Sc2ZrNi9 [P63/mmc]
functional: r2SCAN meta-GGA
per-atom electron population of the occupied Sc(3d) states: 1.9
barycentre of the filled part of the Sc 3d band referenced to the Fermi energy: -2.40 eV
per-atom electron population of the occupied Zr(4d) states: 3.1
barycentre of the filled part of the Zr 4d band referenced to the Fermi energy: -2.69 eV
per-atom electron population of the occupied Ni(3d) states: 8.8
barycentre of the filled part of the Ni 3d band referenced to the Fermi energy: -2.10 eV

NbV2Sn [P4/mmm]
functional: r2SCAN meta-GGA
per-atom electron population of the occupied Nb(4d) states: 4.4
barycentre of the filled part of the Nb 4d band referenced to the Fermi energy: -2.17 eV
per-atom electron population of the occupied V(3d) states: 3.9
barycentre of the filled part of the V 3d band referenced to the Fermi energy: -1.77 eV
per-atom electron population of the occupied Sn(5s) states: 1.3
barycentre of the filled part of the Sn 5s band referenced to the Fermi energy: -8.79 eV

Mg2RhPt [P4/mmm]
functional: r2SCAN meta-GGA
per-atom electron population of the occupied Rh(4d) states: 8.9
barycentre of the filled part of the Rh 4d band referenced to the Fermi energy: -1.77 eV
per-atom electron population of the occupied Pt(5d) states: 9.4
barycentre of the filled part of the Pt 5d band referenced to the Fermi energy: -3.15 eV

Ca2Cu3 [Cmce]
functional: r2SCAN meta-GGA
per-atom electron population of the occupied Cu(3d) states: 9.8
barycentre of the filled part of the Cu 3d band referenced to the Fermi energy: -3.11 eV

MoSbO5 [P21/c]
functional: r2SCAN+U
per-atom electron population of the occupied O(2p) states: 4.9
occupied O 2p band center relative to the valence band maximum: -3.38 eV

La3NiCu2 [Pnma]
functional: r2SCAN meta-GGA
per-atom electron population of the occupied Cu(3d) states: 9.7
barycentre of the filled part of the Cu 3d band referenced to the Fermi energy: -3.18 eV

HfNb2In [Imm2]
functional: r2SCAN meta-GGA
per-atom electron population of the occupied Hf(5d) states: 2.9
barycentre of the filled part of the Hf 5d band referenced to the Fermi energy: -1.65 eV
per-atom electron population of the occupied Nb(4d) states: 4.3
barycentre of the filled part of the Nb 4d band referenced to the Fermi energy: -1.52 eV
per-atom electron population of the occupied In(5s) states: 1.0
barycentre of the filled part of the In 5s band referenced to the Fermi energy: -6.36 eV

C3H7FeN2O2S [P-1]
functional: r2SCAN+rVV10
per-atom electron population of the occupied Fe(3d) states: 6.5
occupied Fe 3d band center relative to the valence band maximum: -1.95 eV
per-atom electron population of the occupied C(2p) states: 3.2
occupied C 2p band center relative to the valence band maximum: -4.89 eV
per-atom electron population of the occupied O(2p) states: 3.9
occupied O 2p band center relative to the valence band maximum: -6.18 eV

Ba2CaF8 [Cm]
functional: r2SCAN meta-GGA
per-atom electron population of the occupied Ba(5p) states: 5.9
occupied Ba 5p band center relative to the valence band maximum: -8.54 eV
per-atom electron population of the occupied F(2p) states: 5.6
occupied F 2p band center relative to the valence band maximum: -1.43 eV

Ca5Ge3O [I4/mcm]
functional: r2SCAN meta-GGA
per-atom electron population of the occupied Ge(4s) states: 1.7
barycentre of the filled part of the Ge 4s band referenced to the Fermi energy: -7.51 eV
per-atom electron population of the occupied Ge(4p) states: 3.9
barycentre of the filled part of the Ge 4p band referenced to the Fermi energy: -1.22 eV
per-atom electron population of the occupied O(2p) states: 5.4
barycentre of the filled part of the O 2p band referenced to the Fermi energy: -3.49 eV

ScPtCuAl [F-43m]
functional: r2SCAN meta-GGA
per-atom electron population of the occupied Al(3p) states: 2.6
barycentre of the filled part of the Al 3p band referenced to the Fermi energy: -3.44 eV

NiZr3S6 [R-3]
functional: r2SCAN meta-GGA
per-atom electron population of the occupied Ni(3d) states: 8.7
barycentre of the filled part of the Ni 3d band referenced to the Fermi energy: -2.17 eV
per-atom electron population of the occupied Zr(4d) states: 2.8
per-atom electron population of the occupied S(3p) states: 4.6
barycentre of the filled part of the S 3p band referenced to the Fermi energy: -4.12 eV

CaFe5As3 [P21/m]
functional: r2SCAN meta-GGA
per-atom electron population of the occupied Fe(3d) states: 6.7
barycentre of the filled part of the Fe 3d band referenced to the Fermi energy: -2.96 eV
per-atom electron population of the occupied As(4s) states: 1.7
barycentre of the filled part of the As 4s band referenced to the Fermi energy: -12.25 eV
per-atom electron population of the occupied As(4p) states: 4.2
barycentre of the filled part of the As 4p band referenced to the Fermi energy: -4.36 eV

Fr2PbO3 [Cmcm]
functional: r2SCAN meta-GGA
per-atom electron population of the occupied Pb(6s) states: 1.0
occupied Pb 6s band center relative to the valence band maximum: -6.17 eV
per-atom electron population of the occupied Pb(6p) states: 1.0
occupied Pb 6p band center relative to the valence band maximum: -2.27 eV
per-atom electron population of the occupied O(2p) states: 5.0
occupied O 2p band center relative to the valence band maximum: -0.98 eV

Ba2Cu(AsO4)2 [P-1]
functional: r2SCAN+U
per-atom electron population of the occupied As(4p) states: 1.2
occupied As 4p band center relative to the valence band maximum: -4.47 eV
per-atom electron population of the occupied O(2p) states: 5.1
occupied O 2p band center relative to the valence band maximum: -2.27 eV

Rb2SnIBr5 [I4mm]
functional: r2SCAN+rVV10
per-atom electron population of the occupied Rb(4p) states: 6.0
occupied Rb 4p band center relative to the valence band maximum: -9.72 eV
per-atom electron population of the occupied Sn(5s) states: 1.2
occupied Sn 5s band center relative to the valence band maximum: -7.60 eV
per-atom electron population of the occupied Sn(5p) states: 2.0
per-atom electron population of the occupied I(5p) states: 5.3

BaCa3Ni2 [C2/m]
functional: r2SCAN+rVV10
per-atom electron population of the occupied Ba(5p) states: 6.0
barycentre of the filled part of the Ba 5p band referenced to the Fermi energy: -13.93 eV
per-atom electron population of the occupied Ni(3d) states: 9.1
barycentre of the filled part of the Ni 3d band referenced to the Fermi energy: -1.64 eV

SrPd2AuGe [P4/nmm]
functional: r2SCAN meta-GGA
per-atom electron population of the occupied Pd(4d) states: 9.4
barycentre of the filled part of the Pd 4d band referenced to the Fermi energy: -2.87 eV
per-atom electron population of the occupied Au(5d) states: 9.7
barycentre of the filled part of the Au 5d band referenced to the Fermi energy: -4.95 eV
per-atom electron population of the occupied Ge(4s) states: 1.5
barycentre of the filled part of the Ge 4s band referenced to the Fermi energy: -9.05 eV

Nb2Ru5SnB2 [P4/mbm]
functional: r2SCAN meta-GGA
per-atom electron population of the occupied Nb(4d) states: 3.9
barycentre of the filled part of the Nb 4d band referenced to the Fermi energy: -2.75 eV
per-atom electron population of the occupied Ru(4d) states: 7.3
barycentre of the filled part of the Ru 4d band referenced to the Fermi energy: -2.93 eV
per-atom electron population of the occupied Sn(5s) states: 1.2
barycentre of the filled part of the Sn 5s band referenced to the Fermi energy: -8.90 eV

C6H17NO2P2 [P-1]
functional: r2SCAN+rVV10
per-atom electron population of the occupied C(2p) states: 3.4
occupied C 2p band center relative to the valence band maximum: -4.76 eV
per-atom electron population of the occupied H(1s) states: 0.6
occupied H 1s band center relative to the valence band maximum: -5.01 eV
per-atom electron population of the occupied P(3p) states: 1.6
occupied P 3p band center relative to the valence band maximum: -4.54 eV

Co3Pt [Cmmm]
functional: r2SCAN meta-GGA
per-atom electron population of the occupied Co(3d) states: 7.7
barycentre of the filled part of the Co 3d band referenced to the Fermi energy: -2.88 eV
per-atom electron population of the occupied Pt(5d) states: 9.0
barycentre of the filled part of the Pt 5d band referenced to the Fermi energy: -4.33 eV

YRhSi3 [Cmmm]
functional: r2SCAN meta-GGA
per-atom electron population of the occupied Y(4d) states: 2.1
barycentre of the filled part of the Y 4d band referenced to the Fermi energy: -2.61 eV
per-atom electron population of the occupied Rh(4d) states: 8.4
barycentre of the filled part of the Rh 4d band referenced to the Fermi energy: -3.46 eV
per-atom electron population of the occupied Si(3p) states: 2.8
barycentre of the filled part of the Si 3p band referenced to the Fermi energy: -3.59 eV

CuNi2SeS2 [Cmc21]
functional: r2SCAN meta-GGA
per-atom electron population of the occupied Cu(3d) states: 9.6
barycentre of the filled part of the Cu 3d band referenced to the Fermi energy: -2.50 eV
per-atom electron population of the occupied Ni(3d) states: 8.6
barycentre of the filled part of the Ni 3d band referenced to the Fermi energy: -2.44 eV
per-atom electron population of the occupied Se(4p) states: 4.7
barycentre of the filled part of the Se 4p band referenced to the Fermi energy: -3.38 eV

SmCr2Si2 [I4/mmm]
functional: r2SCAN meta-GGA
per-atom electron population of the occupied Sm(5d) states: 2.3
barycentre of the filled part of the Sm 5d band referenced to the Fermi energy: -2.32 eV
per-atom electron population of the occupied Cr(3d) states: 5.0
barycentre of the filled part of the Cr 3d band referenced to the Fermi energy: -1.92 eV
per-atom electron population of the occupied Si(3p) states: 3.1
barycentre of the filled part of the Si 3p band referenced to the Fermi energy: -2.86 eV

C7H9Br4NTi [Aea2]
functional: r2SCAN+rVV10
per-atom electron population of the occupied N(2p) states: 3.6
occupied N 2p band center relative to the valence band maximum: -4.39 eV
per-atom electron population of the occupied H(1s) states: 0.7
occupied H 1s band center relative to the valence band maximum: -4.79 eV
per-atom electron population of the occupied Ti(3d) states: 2.3
occupied Ti 3d band center relative to the valence band maximum: -1.98 eV

La2Cu5Zn [Cmcm]
functional: r2SCAN meta-GGA
per-atom electron population of the occupied Zn(3d) states: 9.9
barycentre of the filled part of the Zn 3d band referenced to the Fermi energy: -7.42 eV

SiS2 [P21/c]
functional: r2SCAN+rVV10
per-atom electron population of the occupied Si(3p) states: 2.2
per-atom electron population of the occupied S(3p) states: 4.5
occupied S 3p band center relative to the valence band maximum: -2.25 eV

Ta2W [I4/mmm]
functional: r2SCAN meta-GGA
per-atom electron population of the occupied Ta(5d) states: 4.0
barycentre of the filled part of the Ta 5d band referenced to the Fermi energy: -1.95 eV
per-atom electron population of the occupied W(5d) states: 5.0
barycentre of the filled part of the W 5d band referenced to the Fermi energy: -2.03 eV

DyZn2 [Imma]
functional: r2SCAN meta-GGA
per-atom electron population of the occupied Dy(5d) states: 2.7
barycentre of the filled part of the Dy 5d band referenced to the Fermi energy: -1.93 eV
per-atom electron population of the occupied Zn(3d) states: 9.9
barycentre of the filled part of the Zn 3d band referenced to the Fermi energy: -7.24 eV

Y2MnIr3Si4 [P-4m2]
functional: r2SCAN meta-GGA
per-atom electron population of the occupied Si(3p) states: 2.9
barycentre of the filled part of the Si 3p band referenced to the Fermi energy: -4.00 eV

Mg3Zr2NbN6 [C2/m]
functional: r2SCAN meta-GGA
per-atom electron population of the occupied Zr(4d) states: 2.2
barycentre of the filled part of the Zr 4d band referenced to the Fermi energy: -4.88 eV
per-atom electron population of the occupied Nb(4d) states: 3.1
barycentre of the filled part of the Nb 4d band referenced to the Fermi energy: -4.86 eV
per-atom electron population of the occupied N(2p) states: 4.4
barycentre of the filled part of the N 2p band referenced to the Fermi energy: -4.34 eV

La6Co13Sn [I4/mcm]
functional: r2SCAN meta-GGA
per-atom electron population of the occupied La(5d) states: 2.4
barycentre of the filled part of the La 5d band referenced to the Fermi energy: -1.70 eV
per-atom electron population of the occupied La(4f) states: 0.2
barycentre of the filled part of the La 4f band referenced to the Fermi energy: -1.27 eV
per-atom electron population of the occupied Co(3d) states: 7.7
barycentre of the filled part of the Co 3d band referenced to the Fermi energy: -2.67 eV